Calculated properties

Within GGA-PBEsol, ordered Ti₃Al₀.₅In₀.₅C [Pmma] ((100) in-plane biaxial strain of +1.5%) is found to have a lattice parameter a of 5.842 Å, a cell length b of 4.233 Å, a cell parameter along the c axis of 11.98 Å, a crystal density of 5.079 g/cm^3, an average nearest-neighbor distance ⟨d_NN⟩ of 2.260 Å and a shortest Al–neighbor distance in the first coordination shell of 2.922 Å. ordered Cd₀.₅Zn₀.₅S₀.₂Te₀.₈ [Cm] ((100) in-plane biaxial strain of +2%) was studied in GGA-PBEsol, where its maximum distance from Cd to its first-shell neighbors equals 2.800 Å and its strain along the (100) plane normal equals -1.432 %.